rev-vdW-DF2 gives the elementary step CH$_{2}$C(C)C* + O* → CHC(C)C* + OH* on Ru(10-15) a C-H bond length in the transition state (breaking bond) of 1.51 Å, a d(H–O) at the transition state for the incipient bond of 1.15 Å, a ν$_{imag}$ of the transition state (magnitude, slab frozen) of 1253 cm^-1, a q$_{ads}$(TS), net Bader charge of -1.73 e and a zero-point energy correction to the forward activation energy of -0.17 eV.